Simulation summary

We ran HSE06-D3(BJ)//r2SCAN+rVV10 with a ωB97M-V cluster correction on the etch step (*O)3ZrF + H2O(g) → (*O)2ZrF(OH)···*OH (H2O adding across the Zr-O back bond; Zr in place of the reacting Si atom) on (101) surface of α-cristobalite SiO2 with a single-silanol density of 4.9 nm⁻² (simulation box with 1.63 nm² in-plane area) (remark: not checked against measurements) and found that its ΔE_ads prior to reaction (< 0 when bound) is -1.06 eV and its reaction energy ΔEr (product relative to isolated reactants) is -0.33 eV. When polar Pca2₁ ZrO2 containing Be on 3.12% of cation sites together with compensating O-site vacancies on 1.56% of O sites ((111) layer strained biaxially by 0%, random alloy modelled by a single Zr31BeO63 SQS, no domain walls, long axis as 1 and polarization direction as 3, fluorite taken as the nonpolar reference) is calculated with LDA (remark: not checked against measurements), the C11 is 368 GPa, the C22 is 356 GPa, the C33 is 318 GPa, the C23 is 102 GPa, the C13 is 138 GPa and the C12 is 164 GPa. When the reaction Si-H* + SiH4 → Si-SiH3* + H2 (ligand exchange on a hydrogen-ended surface) on Si(100)-(2×1), with one H on each dimer atom (1.18 nm² cell) is calculated with HSE06-D3(BJ)//r2SCAN+rVV10 with a CCSD(T) cluster correction (remark: not checked against measurements), the reaction barrier with respect to the adsorbed initial state is 2.93 eV, the transition-state energy relative to the separated reactants is 2.66 eV, the reverse barrier height measured from the adsorbed product state is 2.84 eV and the overall activation energy (maximum energy increase from any state to any later state, including desorption) is 2.93 eV. We ran r2SCAN-D4/SMD//B3LYP-D4 with 12 explicit outer waters on the formation of [Au(C5H7O2)(H2O)3]²⁺ from [Au(H2O)4]³⁺ and C5H7O2⁻ in aqueous solution with release of H2O (ligand, in any protonation state: acetylacetonate) (remark: the same calculation in ωB97M-V/SMD missed its lab check; the method's mean absolute error on like measurements is 1.9 log units) and found that its log₁₀ K_bind (25 °C) is 19.7. We ran B2GP-PLYP-D3(BJ)//ωB97X-D3(BJ) on the gas-phase dissociative ionization e⁻ + WCl2 → WCl + Cl⁺ + 2 e⁻ (remark: not checked against measurements; a ground state's spin is unsure) and found that its thermodynamic threshold (T = 0 K) is 17.48 eV. When an isolated neutral Pd–Tl atom pair (lowest-energy spin-unrestricted solution found) is calculated with scalar-relativistic ωB97M-V (remark: unlike r2SCAN's), the Nα − Nβ at R = 0.5 Å is 3. We ran B3LYP-D4/C-PCM on the second intermediate in the aqueous cleavage of the Si-Si bond of Si(OSiH3)(SiH3)2-SiH3 (a cluster model of silicon under its native oxide) by F⁻ (3 further explicit waters, etchant at 1 mol/L, associative path; at this point: with the bond broken and a new group on the center) and found that its Si–Si_LG distance (LG: leaving group) is 3.290 angstrom, its new-bond length d(Si–F) is 1.664 angstrom and its entering group–reaction centre–leaving group bond angle is 173 °. We ran r2SCAN on H at an interstitial site in zinc blende SiGe [F-43m, #216] (an ordered alloy, charge +1, C3v symmetry, local vibrational mode: the highest of 3, an asymmetric Si-H-Ge stretch) (remark: rough, as the stretch pulls hard on its neighbours) and found that its Δω_harm (H→D at the defect) is -594.9 cm-1 and its harmonic H/D frequency ratio with the defect's H replaced by D is 1.406. When one Ar atom in organosilicate glass (SiCOH) with 25% of its bridges as Si-CH2-Si (Si32C16O48H32 model) (at the bottleneck in one glass model, encircled by 10 Si, 3 C and 7 O atoms, centred 1.68 Å from the closest atom of the undistorted host, tightest contact 2.31 Å from guest Ar to host H) is calculated with rev-vdW-DF2 on r2SCAN+rVV10 geometries (remark: not checked against measurements; the glass is a bond-switching model), the permeation activation energy EP (maximum along the most favorable pathway through the glass, measured from the free gas) is 1.21 eV and the Ea for diffusion (highest transition state on the easiest route through the glass vs. the most stable site) is 1.47 eV. We ran PBEsol on a vacant Si site in nickel disilicide (NiSi2) [Fm-3m, #225] (remark: the same calculation in r2SCAN missed its lab check on diffusion in compounds) and found that its Em is 1.27 eV. When layered hexagonal (held flat) GaN with Ca on 25% of the cation sites and Hf on 25% of the cation sites (stress-free, one quasi-random Ga24Ca12Hf12N48 cell) is calculated with HSE06 on r2SCAN+rVV10 geometries (remark: not checked against measurements), the energy difference from the wurtzite phase, E − E_wurtzite is 137.7 meV per formula unit. When a free-standing (010) film of 8 cation layers cut from polar orthorhombic (Pca21) ZrO2 (polar axis c, in-plane lattice relaxed, with areas as cut, bare) is calculated with HSE06 on r2SCAN+rVV10 geometries (remark: not checked against measurements), the γ_surf (mean of both faces) is 1.73 J/m^2, the excess energy over the monoclinic bulk crystal (space group P21/c) is 424.6 meV per cation, the bulk energy of the parent phase with respect to monoclinic P21/c bulk is 62.7 meV per cation and the absolute value of the vacuum-level discontinuity across the film is 0.00 eV. We ran RPBE//r2SCAN+rVV10 on the reaction Ga* + 3 F* + CO(g) → Ga vacancy + GaF3(CO)(g) at a top Ga atom (originally bonded to 3 F and 2 O) on fluorinated β-Ga2O3(010) with 11.6 F/nm² (periodic surface cell, 1.37 nm² in area) (remark: not checked against measurements; the surface is metastable, as it has a lower form) and found that its energy change of the overall reaction per etched atom is 1.87 eV. We ran ωB97M-V//ωB97X-D3(BJ) on the gas-phase dissociative ionization e⁻ + AlH2(SiMe3) → AlH2 + SiMe3⁺ + 2 e⁻ (remark: not checked against measurements) and found that its thermodynamic threshold (T = 0 K) is 9.03 eV. We ran HISS on Rh at an interstitial site in baddeleyite-type hafnium(IV) oxide (spin-polarized, total moment 1 μB at charge state +2 and 0 μB at charge state +1) and found that its configuration coordinate displacement ΔQ for the +2/+1 transition is 2.41 amu^½ Å and its largest atom displacement on changing charge state, +2/+1 is 0.16 angstrom. We ran PBEsol ΔSCF on r2SCAN+rVV10 geometries on a surface Cu atom (bonded to 9 Cu, and to Ti of the adsorbate; 0.2 Å below the adsorbate-free surface's top heavy atom) beside intact adsorbed TiBr4 on clean Cu(111) (θ = 1.14 nm⁻²) (remark: its lab check passed, but had no case like this) and found that its Cu 2p3/2 binding energy (referenced to the Fermi level, calibrated to one measured line) is 933.21 eV and its ΔBE(Cu 2p3/2) vs. the substrate peak is 0.40 eV.